1. α-cristobalite SiO2(101) with 4.9 single silanols per nm², reaction O-Mo(NMe2)3* → O-Mo(NMe2)(NMeCH2)* + HNMe2 (hydrogen transfer between ligands; following O-H* + Mo(NMe2)4 → O-Mo(NMe2)3* + HNMe2; the grafted Mo is bonded to one O of the surface), 1.63 nm² cell: rev-vdW-DF2//r2SCAN+rVV10 (remark: not checked against measurements) net reaction energy to the desorbed, separated products 1.62 eV, energy of reaction to the adsorbed products (desorption not included) 0.67 eV, E$_{des}$ of the gaseous product 0.95 eV
2. bare Mo(110), etch step XeF2(g) → F (on 2 Mo) + XeF (on 2 Mo) (XeF2 breaking its Xe-F bond), 1.12 nm² cell: r2SCAN+rVV10 (remark: not checked against measurements) reaction energy from the separated reactants to the product -3.83 eV
3. the reaction Ni(iPr-amd)* → Ni* + iPr-amd* on Ni-terminated δ-Ni2Si(100) (axes b < a < c), iPr-amd: N,N'-diisopropylacetamidinate: rev-vdW-DF2 (remark: this method puts whole depositions too far uphill) surface reaction energy ΔE, each adsorbate in its own cell 0.05 eV
4. CH$_3$NCH$_2$* + O* -> CH$_3$NCH* + OH* on Ru (0001): optB88-vdW//rev-vdW-DF2 (remark: not checked against measurements) surface reaction energy ΔE, each adsorbate in its own cell 0.27 eV
5. Zn–ligand bond cleavage in Zn(N(CH$_3$)$_2$)* to give Zn* + N(CH$_3$)$_2$* on W(110): rev-vdW-DF2 (remark: this method puts whole depositions too far uphill) surface reaction energy ΔE, each adsorbate in its own cell -0.48 eV
6. elementary step *NH → *H + *N on the Al/Rh-terminated (110) surface of RhAl: optB88-vdW//rev-vdW-DF2 (remark: not checked against measurements) surface reaction energy ΔE, each adsorbate in its own cell 0.65 eV
7. aminated monoclinic HfO$_2$(001) surface carrying 3.8 μ-NH$_2$ and 3.8 μ-OH groups per nm², etch step HBr(g) → Br (on 1 Hf) + H (on 1 O) (HBr splitting its H-Br bond, starting over Hf and O), surface unit cell of 1.06 nm²: r2SCAN+rVV10 (remark: not checked against measurements; the surface is metastable, as it has a lower form) reaction energy from the separated reactants to the product -1.53 eV
8. amorphous phase of LaAlO$_3$, reaction La-O + HF → La-F + H-O of one molecule with one La-O bond, at one 2.79 Å bond chosen for a low-lying TS, where the attacked La has 6 O neighbors and the leaving O has 4 La, at 87°, 127° and 130° to the bond: r2SCAN on r2SCAN+rVV10 geometries (remark: the same calculation in r2SCAN+rVV10 missed its lab check on reaction energies; a learned potential made the glass; other bonds change too; the search is unsure in glasses with a metal; the molecule falls apart with no barrier; the attacked bond doesn't fully break) ΔE$_r$ with respect to the isolated gas molecule and the empty glass host (exothermic if < 0) -1.93 eV
9. Si(100)-(2×1), with one F on each dimer atom, etch step (*Si)SiF3 + H2O(g) → *SiH + SiF3(OH)(g) (H2O breaking the last Si-Si back bond; once the site has reacted with 2 F2), 1.18 nm² cell: HSE06-D3(BJ)//r2SCAN+rVV10 with a CCSD(T) cluster correction (remark: not checked against measurements; may include the relief of strain in an etched pit) ΣE(isolated products) − ΣE(isolated reactants) -1.33 eV, adsorbed product complex energy with respect to the isolated reactants -1.78 eV, desorption energy of the gas-phase product 0.45 eV
10. elementary step CH$_2$* + * → CH* + H* on Mo$_3$Si(110) with Si termination: r2SCAN+rVV10//rev-vdW-DF2 (remark: not checked against measurements) surface reaction energy ΔE, each adsorbate in its own cell 0.35 eV
11. splitting of Al(CH$_3$)$_2$ClF* into Al(CH$_3$)ClF* and CH$_3$* on the Al$_3$Ta(110) surface with aluminum as the outermost layer: RPBE//rev-vdW-DF2 (remark: this method puts whole depositions too far uphill) surface reaction energy ΔE, each adsorbate in its own cell -0.06 eV
12. amorphous phase of Zn$_2$SiO$_4$, reaction Si-O + H2O → Si-OH + H-O of one molecule with one Si-O bond, minimum from a search over such bonds: r2SCAN on r2SCAN+rVV10 geometries (remark: the same calculation in r2SCAN+rVV10 missed its lab check on reaction energies; a learned potential made the glass; the search is unsure in glasses with a metal) ΔE$_r$ with respect to the isolated gas molecule and the empty glass host (exothermic if < 0) -1.83 eV
13. reaction TiCpCl2* → TiCpCl* + Cl* on Al-terminated Al3Ti(110): r2SCAN+rVV10//rev-vdW-DF2 (remark: this method puts whole depositions too far uphill; may include the slab's own magnetism) surface reaction energy ΔE, each adsorbate in its own cell 0.38 eV
14. CHCCHCHC* dissociation into CCHCHC* and CH* on Ir(111): rev-vdW-DF2 (remark: not checked against measurements) surface reaction energy ΔE, each adsorbate in its own cell -0.46 eV
15. elementary step CH₃CH₂C(C)(O)CHCHC* + * → CH₃CH₂C(O)CHCHC* + C* on Rh(211): optB88-vdW//rev-vdW-DF2 (remark: not checked against measurements) surface reaction energy ΔE, each adsorbate in its own cell -0.46 eV
16. reaction Rh(Me-amd)(CO)2* → Rh(CO)2* + Me-amd* on Si-terminated MnP-type RhSi(011) (axes b < a < c), Me-amd: N,N'-dimethylacetamidinate: RPBE//rev-vdW-DF2 (remark: this method puts whole depositions too far uphill) surface reaction energy ΔE, each adsorbate in its own cell -0.99 eV